{"compound": "orthorhombic SnSiO₄", "space_group": "Pmn2₁, no. 31", "system": "+2.4% biaxial strain parallel to (001)", "method": "HSE06@PBE", "theoretical band gap [eV]": 3.17}